Simulation summary

1. Ni at the Σ9 (111)/(-1-15)[1-10] asymmetric tilt grain boundary in fcc Cu, 1.0 solute atoms per nm²: RPBE (remark: the same calculation in r2SCAN missed its lab check; a lower structure may exist; the solute's site lies off the boundary plane) minimum segregation energy over all sites, relative to the most stable bulk Cu site (negative if bound) -0.01 eV